DFT results

With r²SCAN, we obtain for a (001)-oriented surface of V$_3$B$_3$C in Cmcm (4.4 Å slab) an average nearest-neighbor distance ⟨d$_{NN}$⟩ of 1.887 Å, a slab thickness between the outermost nuclei of 3.018 Å and a separation of the closest pair of atoms of 1.699 Å. With HSEsol, we obtain for the (110) surface of Hf3Zn2In in P4/mmm (8.5 Å film) an electronic DOS in a window of about ±0.2 eV centered on the Fermi energy of 0.692 states/eV per atom.